Simulation summary

compound	symmetry	method	remark	result
3R-molybdenum sulfide selenide	R3m, no. 160	r2SCAN and r2SCAN+rVV10	signs depend on the cell's orientation	Pockels tensor component r33 (electronic part) 6.46 pm/V; Pockels tensor component r51 (electronic part) 0.27 pm/V; Pockels tensor component r13 (electronic part) 0.11 pm/V; Pockels tensor component r22 (electronic part) 0.00 pm/V
Ge3 Nb1 O9 Rb1	P-6c2, no. 188	r²SCAN	signs depend on the cell's orientation	Pockels tensor component r22 (electronic part) -0.07 pm/V